Computed values

Formula & Case & Theory & Remark & Result \\
\hline
unmodified GaN (10$\bar{1}$0) surface & ordered monolayer of the sulfonic acid C6H6O3S (R-SO3H → RSO3* + H*, R = phenyl, H* on a surface anion), 2.43 molecules/nm², 2 per cell & r2SCAN+rVV10 on rev-vdW-DF2 geometries & this kind of calculation missed its lab check; such changes were mostly too negative & WF shift vs. uncoated substrate (flat-band vacuum-level step) -0.56 eV \\
uncoated rutile-phase TiO$_{2}$(110) & ordered monolayer of the thiol C6H6S (R-SH → RS* + H*, R = phenyl, H* on a surface anion), 5.23 molecules/nm², 2 per cell & r2SCAN+rVV10 on rev-vdW-DF2 geometries & this kind of calculation missed its lab check; sensitive to the slab's thickness; such changes were mostly too negative; not every molecule is bonded to the surface; protons moved, so the layer isn't quite the equation's product & WF shift vs. uncoated substrate (flat-band vacuum-level step) -0.57 eV \\
Ni(111) (clean surface) & ordered monolayer of the thiol C12H10S (R-SH → RS* + ½ H2, R = biphenyl-4-yl), 3.21 molecules/nm², 1 per cell & optB88-vdW on rev-vdW-DF2 geometries & this kind of calculation missed its lab check; such changes were mostly too negative; noisy by about 0.05 eV & work function change upon coating -1.39 eV \\
Ag(111) (clean surface) & ordered monolayer of the sulfonic acid C8H18O3S (R-SO3H → RSO3* + ½ H2, R = octyl), 4.63 molecules/nm², 1 per cell & optB88-vdW on rev-vdW-DF2 geometries & this kind of calculation missed its lab check; such changes were mostly too negative; noisy by about 0.05 eV & work function change upon coating -1.08 eV \\